Computed values

According to DFT (r2SCAN), Sn<sub>6</sub>SiGe<sub>5</sub> (Cm) has a frequency of the highest optical mode at Γ in the computed cell of 366.1 1/cm and a mixing energy relative to SnGe and SnSi in the Imm2 structure of -1.267 meV/atom.